AlSe, sheet, +1% biaxial strain in its plane by GGA-PBEsol (remark: without LO-TO splitting) → highest optical phonon frequency at Γ 453 cm^-1
Ag₂CuN [C2/m, No. 12] by MACE-MPA-0 (machine-learned potential) (remark: without LO-TO splitting) → highest optical phonon frequency at Γ 447 cm^-1
Al₃Ga₂PAs₄ [Imm2, No. 44] by PET-OMat-S (machine-learned potential) (remark: without LO-TO splitting) → highest optical phonon frequency at Γ 408 cm^-1
MoSrCO₂ [P4/mmm, No. 123] by PET-OMAD-S (machine-learned potential) (remark: without LO-TO splitting) → highest optical phonon frequency at Γ 615 cm^-1
InGa₂NAs₂ [P3m1, No. 156] by PET-OMat-S (machine-learned potential) (remark: without LO-TO splitting) → highest optical phonon frequency at Γ 537 cm^-1
Ga₅PtZr₃ [P6̄2m, No. 189] by MACE-MPA-0 (machine-learned potential) (remark: without LO-TO splitting) → highest optical phonon frequency at Γ 220 cm^-1
Pt5CuSi [P4/mmm] by HSE (remark: without LO-TO splitting) → highest optical phonon frequency at Γ 386 cm^-1
C₁₆H₆N₄O₄ [P2₁, No. 4] by PET-OMAD-S+D3(BJ) (machine-learned potential) (remark: without LO-TO splitting) → highest optical phonon frequency at Γ 3157 cm^-1